Crystal	Case	Theory	Remark	d_min(Bi-Cu) at the Bi solute [Å]	Bader charge on the Bi solute atom [e]	Voronoi atomic volume of segregated Bi [Å³]
bismuth at the coincidence-lattice interface of copper (111) with the nitrogen-terminated (111) face of TiN	most favorable segregation site, 1 solute per 0.66 nm², supercell with 4:3 surface cells, rotation angle 30°, in-plane strains in TiN of -2.4% and -2.4%	r2SCAN meta-GGA	an idealized interface, with no sites tried inside the TiN	2.64	0.15	13.4